Computed values

In experiments on WAl4 (Cm), the density is 6.04 g/cm³ (X-ray). With DFT-PBE, we obtain for WAl4 in No. 8 a lattice constant a of 5.278 Å, a lattice constant b of 17.82 Å, a lattice constant c of 5.243 Å, a density of 5.985 g/cm³, a mean distance to the nearest neighbour of 2.627 Å and a β of the conventional cell of 99.97 °.
Calculations on Cr2RhB2 in No. 58 with DFT-PBE yield a volume of 10 Å³ per atom.
Calculations on ScGaSnO5 in No. 10 with SevenNet-l3i5 (machine-learned potential) yield a lowest optical phonon at the zone centre (negative if imaginary) of 57.86 cm⁻¹.
Calculations on bulk Janus 3R-MoSSe with PBE0@PBE yield a calculated smallest direct gap of 2.848 eV.
Calculations on GeSiO4 in No. 8 (Cm order with 50% unlike pairs) with DFT-PBE yield an energy relative to the Cm order with 75% unlike pairs of -0.993 meV/atom.
Calculations on tetragonal perovskite PbTiO3 (+3.6% biaxial strain in the (100) plane) with MS2 yield a calculated band gap of 2.0 eV.
With DFT-PBE, we obtain for Nb4CN3 in No. 25 (at 3 GPa) a volume of 11 Å³ per atom.
With revPBE, we obtain for Ti5Cr2N7 in No. 12 (C2/m order with 33% unlike pairs) (remark: doubtful: it includes the strain energy of another functional's geometry) an energy relative to the C2/m order with 38% unlike pairs of -6.644 meV/atom.